Calculated properties

LAK on r²SCAN geometries predicts that InGaZnO4 (R3m) with Se on 1.56% of the O sites (7.7×10²⁰ cm⁻³) (crystal with Ga and Zn in separate layers, periodic array of neutral dopants, site beside 1 Ga and 3 Zn, at the undoped r2SCAN lattice, site symmetry 3m, no spin-orbit coupling) (remark: not checked against measurements; another form is close in energy, and other methods may prefer it) has a scattering potential of the dopant for conduction electrons (product of cell volume and r.m.s. matrix element, wave vector change 0.60 Å⁻¹, 1.09 eV from the band edge) of 13 eV Å³.
HSE06 on r²SCAN geometries predicts that an O atom (bonded to 1 In and 2 Ga; 3.36 Å from the defect) at interstitial H (charge -1; as a hydroxyl; nearest metals Ga at 2.5 Å, Ga at 2.6 Å, Ga at 2.8 Å, Ga at 3.0 Å and Ga at 3.2 Å) in In-Ga-O in the amorphous phase (In:Ga at. ratio 1:5) (remark: such values missed their lab check; a learned potential made the glass; metals trap two of the electrons, and in HSE06 such forms are almost never as stable as charge +1; includes a lasting rearrangement of the glass) has a ¹⁷O quadrupole coupling constant (C_Q) of 6.06 MHz.
HSE06 on r²SCAN geometries predicts that an O atom (bonded to 2 In and 2 Zn; 3.43 Å from the defect) at interstitial H (charge -1; as H on metal; nearest metals Zn at 1.7 Å, Zn at 1.7 Å, Zn at 2.1 Å, In at 3.4 Å and Zn at 3.5 Å) in In-Zn-O in the amorphous phase (In:Zn at. ratio 1:1) (remark: such values missed their lab check; a learned potential made the glass; usually not the lowest form at this charge; includes a lasting rearrangement of the glass) has a ¹⁷O quadrupole coupling constant (C_Q) of -2.75 MHz.
PBEsol ΔSCF on r²SCAN+rVV10 geometries predicts that an N atom (in C2H6N; bonded to 2 C, and to Si of the surface) of reacted Ta(NMe2)5 (split into C8H24N4Ta (on Co and Si) and C2H6N (on Si)) on clean CoSi2(111) surface with Si–Co–Si trilayer termination (areal coverage of 0.91 per square nanometer) (remark: not checked against measurements; other products may be lower) has a core-level N 1s binding-energy shift (relative to N bonded to 2 C and Ta in gaseous Ta(NMe2)5, a mean over 5 such atoms, after adding the adsorbate-free surface's work function) of 0.34 eV.